formula  symmetry  method  remark  result
CdZnAlIn3O8  R3m  DFT-PBEsol  -  highest zone-centre vibration of the computed cell 658.3 cm⁻¹
Li3Au3HF5  Cm  DFT-HSE06  -  highest zone-centre vibration of the computed cell 2253 cm⁻¹
Ti4Zr4Bi3Sb  Amm2  PET-OMat-S (machine-learned potential)  -  highest zone-centre vibration of the computed cell 228.4 cm⁻¹
Sr2HgF6  Immm  SevenNet-0 (machine-learned potential)  -  highest zone-centre vibration of the computed cell 344.6 cm⁻¹
FrPtCl5F  Cm  PET-MAD-S 1.6 (machine-learned potential)  doubtful  highest zone-centre vibration of the computed cell 514.4 cm⁻¹
ZrTiS4  P-1  DFT-r2SCAN  -  highest zone-centre vibration of the computed cell 402.6 cm⁻¹; energy of mixing from TiS2 and ZrS2 in the P21/c structure 16.10 meV/atom
CdSc2Zn  P4/mmm  PET-MAD-S 1.6 (machine-learned potential)  -  highest zone-centre vibration of the computed cell 231.1 cm⁻¹
Ca3Nb2O8  C2/m  DFT-HSE06  -  highest zone-centre vibration of the computed cell 908.5 cm⁻¹